the cesium strontium bromide(100) surface in Pnma (8.4 Å thick) was studied in DFT-PBEsol, where its CBM depth below vacuum equals 2.36 eV.

the alpha-germanium telluride(11-20) surface (12.7 Å thick) was studied in HSE06@PBE, where its CBM depth below vacuum equals 3.95 eV. When GeTe (R3m) is measured, the electron affinity is 4.2 eV (2e+20 carriers per cm³, from Al-Al2O3-GeTe junction, tunnelling).

Within DFT (LDA), a 2D sheet of GaInSeTe in P3m1 (1-layer) (remark: doubtful) is found to have a CBM depth below vacuum of 4.76 eV.

Within PBE+D3(BJ), a 2D sheet of MoSSe in P63mc (2 monolayers) (remark: doubtful) is found to have a CBM depth below vacuum of 4.94 eV.